With DD-r²SCAN, we obtain for the complex formed by a F-for-O substitution and an Y-for-Hf substitution in ferroelectric orthorhombic HfO2 (lowest-energy structure taken separately for each charge) (remark: not checked against measurements) a ΔV_rel (q = -2, EF = EV) of 11.1 Å³, a defect relaxation volume in charge state -2 at EF = E_CBM of 7.4 Å³, a dE_f/dε_∥ ((001) biaxial strain, tension positive, charge state -2, EF = E_VBM) of -113 meV/% and a linear coefficient of E_f(ε) for uniaxial stress in the [100] direction, ε > 0 in tension, charge state -2, εF at the VBM of 0 meV/%.

Calculations on C on Si's site next to Sc on Si's site in 4H-SiC (P63mc) (in its lowest form at each charge) with HSE06 (remark: not checked against measurements) yield a defect relaxation volume for q = 0 of 4.3 Å³, a strain derivative of the formation energy in charge state 0 under tensile biaxial strain in the (001) plane of -215 meV/%, a rate of change of the formation energy with uniaxial-stress tensile strain along [100], q = 0, lowest value over orientations of -135 meV/% and a rate of change of the formation energy with uniaxial-stress tensile strain along [100], q = 0, highest value over orientations of 15 meV/%.

With DD-r²SCAN, we obtain for the complex formed by an Al-for-Sc substitution and a N-for-O substitution in cubic Sc2O3 (lowest-energy structure taken separately for each charge) (remark: not checked against measurements) a ΔV_rel (q = +2, EF = EV) of -0.8 Å³ and a defect relaxation volume in charge state +2 at EF = E_CBM of 1.8 Å³.

Calculations on interstitial Si in c-BAs (lowest-energy structure on the migration pathway) with HSE06 (remark: a rival form or path lies close; not checked against measurements) yield a defect relaxation volume for q = 0 of 27.4 Å³.

Calculations on the complex formed by a Ge-for-Al substitution and a Hf-for-Al substitution in alpha-Al2O3 (R-3c, #167) (lowest-energy structure taken separately for each charge) with r2SCAN (remark: not checked against measurements) yield a ΔV_rel (q = -1, EF = EV) of 23.3 Å³ and a defect relaxation volume in charge state -1 at EF = E_CBM of 15.4 Å³.

With DD-r²SCAN, we obtain for the complex formed by a C-for-Si substitution and interstitial Li in alpha-quartz SiO2 (P3221, #154) (lowest-energy structure taken separately for each charge) (remark: not checked against measurements) a ΔV_rel (q = -1, EF = EV) of 23.8 Å³, a defect relaxation volume in charge state -1 at EF = E_CBM of 3.1 Å³, a dE_f/dε_∥ ((001) biaxial strain, tension positive, charge state -1, EF = E_VBM) of -185 meV/%, a strain derivative of the defect formation energy for uniaxial stress along [100] (tensile strain positive), charge state -1, EF at the VBM, minimum over defect orientations of -104 meV/% and a formation energy change per unit tensile strain under [100] uniaxial stress, highest value over orientations, q = -1, EF at the valence band maximum of -40 meV/%.

Calculations on the complex formed by a W-for-Ta substitution and a vacant Ta site in WC-type TaN (lowest-energy structure on the migration pathway) with PBEsol (remark: a rival form or path lies close; not checked against measurements) yield a relaxation volume of -5.4 Å³.

Calculations on Mg on Al's site next to S on N's site in wurtzite AlN (P63mc) (in its lowest form at each charge) with r2SCAN (remark: not checked against measurements) yield a defect relaxation volume for q = 0 of 16.2 Å³, a strain derivative of the formation energy in charge state 0 under tensile biaxial strain in the (001) plane of -367 meV/% and a slope of defect formation energy vs. axial tensile strain, uniaxial stress in the [100] direction, q = 0 of -131 meV/%.

With HSE06, we obtain for a W-for-In substitution in zinc-blende InP (F-43m, #216) (lowest-energy structure taken separately for each charge) a ΔV_rel (q = +1, EF = EV) of -7.4 Å³, a defect relaxation volume in charge state +1 at EF = E_CBM of 6.8 Å³, a dE_f/dε_∥ ((001) biaxial strain, tension positive, charge state +1, EF = E_VBM) of 30 meV/% and a linear coefficient of E_f(ε) for uniaxial stress in the [110] direction, ε > 0 in tension, charge state +1, εF at the VBM of 15 meV/%.

Calculations on the complex formed by a Cl-for-O substitution and a N-for-O substitution in cuprite Cu2O (lowest-energy structure taken separately for each charge) with DD-r²SCAN (remark: not checked against measurements) yield a defect relaxation volume for q = 0 of 12.3 Å³, a min. slope of formation energy vs. (001) biaxial tensile strain across orientational variants of the defect, charge 0 of -51 meV/%, a biaxial strain coefficient of the defect formation energy ((001) plane, tensile positive), highest value over all orientations, charge state 0 of -11 meV/%, a rate of change of the formation energy with uniaxial-stress tensile strain along [110], q = 0, lowest value over orientations of -21 meV/% and a rate of change of the formation energy with uniaxial-stress tensile strain along [110], q = 0, highest value over orientations of -3 meV/%.

With RPBE, we obtain for He trapped at a vacancy in Co (P63/mmc) (ferromagnetic, He next to 12 Co) (remark: rough, from a coarse k-mesh) a relaxation volume of 1.4 Å³.

With r2SCAN, we obtain for Nb vacancy (Va_Nb) diffusion in hexagonal NbSi2 (P6222, #180) (native-atom diffusion, not impurity diffusion) a defect-induced volume change upon relaxation, lowest-energy state of -4.5 Å³ and a saddle-point relaxation volume of 4.7 Å³.

Calculations on He_i migration in orthorhombic MoN (Pnma, #62) (He at the maximum of the energy profile for [010] diffusion, with 2 Mo and 2 N as neighbors) with r2SCAN (remark: rough, from a coarse k-mesh) yield a relaxation volume of 9.0 Å³.

With r2SCAN, we obtain for N at a vacancy of Ru near Ru on Al's site in tetragonal Al3Ru2 (I4/mmm, #139) (replacing one 2a Al atom) a relaxation volume V_rel calculated with a supercell of 245 lattice sites of 2.9 Å³ and a shortest defect–Al distance of 1.82 angstrom.

With HSE06, we obtain for the complex formed by a La-for-Hf substitution and a Ta-for-Hf substitution in ZrHfO4 (Pc, #7) (ordered phase of the alloy, minimum-energy defect configuration at each q) (remark: not checked against measurements) a defect relaxation volume for q = 0 of 10.7 Å³, a strain derivative of the formation energy in charge state 0 under tensile biaxial strain in the (001) plane of -201 meV/% and a slope of defect formation energy vs. axial tensile strain, uniaxial stress in the [100] direction, q = 0 of -62 meV/%.

Calculations on interstitial Cl in cubic TiC (Fm-3m, #225) (lowest-energy site, Cl kicks out C and occupies its site, Cl coordinated by 6 Ti and 4 C, host C displaced off-lattice) with r2SCAN (remark: rough, from a coarse k-mesh) yield a relaxation volume of 16.9 Å³.